When the recoil ejection of Si(OH) from the surface of (0001) surface of β-Si3N4 bearing 6.0 OH and 6.0 NH per nm² (surface-normal impulse toward the vacuum on all of Si(OH), linked to the slab by 3 Si–N bonds, its Si located 1.31 Å below the uppermost atom, 1.50 nm² cell at 0 K) is calculated with DFT-r2SCAN, the mean length of its Si-N bonds to the surface (before the kick) is 1.73 Å, the Si-O bond length within the group (before the kick) is 1.63 Å, the O-H bond length within the group (before the kick) is 0.97 Å, the total Bader charge of the group before recoil is 2.29 e, the pre-kick Bader charge of the kicked Si is 3.11 e and the average QTAIM charge of the N atoms directly bonded to it before the impulse is -2.20 e.
We ran optB88-vdW on rev-vdW-DF2 geometries on an ordered monolayer of the carboxylic acid C9H18O2 (R-COOH → RCOO* + ½ H2, R = octyl) on unfunctionalized TiN(100) (4.48 × 10¹⁴ molecules/cm², 2 per cell) (remark: not checked against measurements) and found that its monolayer formation energy per molecule from the uncoated substrate and the vapor (negative values favorable) is -3.34 eV.